Task: estimate the DFT (PBE) result for S_As (3-fold site) in a sheet of As2Te3 (25% S).
Answer: lattice constant a 4.165 Å, lattice constant b 10.05 Å, height between the outermost atoms 6.136 Å, mean distance from the doped site to its 3 nearest neighbours 2.622 Å and change in area per atom 1.622 %